CaMgPtGa2 (Imm2) by r²SCAN → electrons per atom (filled shells, Pt 5d) 9.2, band centre from the Fermi level (filled shells, Pt 5d) -3.43 eV, electrons per atom (filled shells, Ga 4s) 1.4, band centre from the Fermi level (filled shells, Ga 4s) -6.42 eV, electrons per atom (filled shells, Ga 4p) 2.7, band centre from the Fermi level (filled shells, Ga 4p) -2.76 eV
AuCr2S4 (Fd-3m) by r²SCAN → electrons per atom (filled shells, Au 5d) 9.4, band centre from the Fermi level (filled shells, Au 5d) -3.79 eV, electrons per atom (filled shells, Cr 3d) 4.7, band centre from the Fermi level (filled shells, Cr 3d) -2.26 eV, electrons per atom (filled shells, S 3p) 4.6, band centre from the Fermi level (filled shells, S 3p) -3.43 eV